Simulation summary

Q: What does r²SCAN on HSE06 geometries give for a nearest-neighbor Ge_{Al}–Va_{Al} pair in AlN (charge -1, spin 1/2, about Cs symmetry, nucleus: Al with 4 N at 1.87 to 1.91 Å, 1.87 Å from the atom with the most spin)?
A: The ²⁷Al CQ is 5.02 MHz and the net unpaired spin inside the atomic Voronoi polyhedron is -0.001 electrons.